1. V₇S₈ (No. 152): r²SCAN (remark: the magnetic order is undecided) maximum local moment m_max 2.16 Bohr magnetons, saturation magnetisation μ_0M_s 0.05 T
2. ZnCo₄Ta₃ (No. 166): r²SCAN maximum local moment m_max 1.50 Bohr magnetons, saturation magnetisation μ_0M_s 0.53 T, abs((N_↑ − N_↓)/(N_↑ + N_↓)) at E_F 100 %, energy gain of the FM state over the most stable alternative spin configuration 4 meV per magnetic atom
3. Pt₆Co₅Si (No. 123): r²SCAN (remark: the magnetic order is undecided) maximum local moment m_max 2.22 Bohr magnetons, saturation magnetisation μ_0M_s 0.86 T, abs((N_↑ − N_↓)/(N_↑ + N_↓)) at E_F 50 %, energy gain of the FM state over the most stable alternative spin configuration 2.6 meV per magnetic atom
4. Sc9Hf8Co15 (Fm-3m): r²SCAN maximum local moment m_max 1.29 Bohr magnetons, saturation magnetisation μ_0M_s 0.21 T, abs((N_↑ − N_↓)/(N_↑ + N_↓)) at E_F 69 %, energy gain of the FM state over the most stable alternative spin configuration 48 meV per magnetic atom